Calculated properties

aqueous [Cr(C3H2O4)(H2O)4]⁺, octahedral, quartet, ligand bound by 2 carboxyl O; ligand, in any protonation state: malonate by ωB97M-V/SMD//B3LYP-D4 with no outer waters => q_IAO(Cr) 1.56 e, intrinsic atomic orbital charge on the malonate ligand -1.32 e, IAO group charge averaged over the water ligands 0.19 e, IAO charge on the most positive H 0.449 e, Cr spin population 2.92